Q: What does PBEsol give for monoclinic Si₈C₃Ge₅ (Pm, no. 6)?
A: The formation energy per atom is 0.47 eV per atom.

Q: What does PBEsol give for orthorhombic Fe₂PtCo (Pmmm, no. 47)?
A: The formation energy per atom is -0.06 eV per atom.

Task: estimate the PBE result for orthorhombic SbTaSe₄ (Cmmm, no. 65).
Answer: formation energy per atom -0.30 eV per atom

Task: estimate the r²SCAN+D3(BJ) result for triclinic AuIn₂Sb₂ (P-1, no. 2) (remark: doubtful: it includes the strain energy of another functional's geometry).
Answer: formation energy per atom -0.04 eV per atom